{"formula": "beta-gallium sesquioxide", "sg": "C2/m", "case": "vacancy-F pair (V(Ga)–F(O)), charge -1, spin 1/2, on the Ga site with 4 O at a mean 1.84 Å and the O site with 3 Ga at a mean 1.91 Å, about Cs symmetry, nucleus: Ga with 6 O at 1.96 to 2.04 Å, part of the defect, 3.71 Å from the atom with the most spin", "xc": "DFT-HSE06", "remark": "the isotropic part lacks core polarization", "⁶⁹Ga A-tensor eigenvalue of least magnitude [MHz]": -1.11, "gallium-69 hyperfine parameter along the principal axis of second-strongest coupling [MHz]": -2.22, "⁶⁹Ga principal hyperfine coupling constant (largest in magnitude) [MHz]": -2.27}
{"formula": "wurtzite GaN", "sg": "P63mc", "case": "Mg on Ga's site, charge 0, spin 1/2, about C1 symmetry, nucleus: Ga with 4 N at 1.90 to 1.96 Å, 1.9 Å from the atom with the most spin, mean of 2 alike", "xc": "DFT-HSE06", "remark": "may not be the lowest state of this charge; the cell is far too small for this state; the isotropic part lacks core polarization", "⁶⁹Ga A-tensor eigenvalue of least magnitude [MHz]": -29.3, "gallium-69 hyperfine parameter along the principal axis of second-strongest coupling [MHz]": -30.6, "⁶⁹Ga principal hyperfine coupling constant (largest in magnitude) [MHz]": -32.0}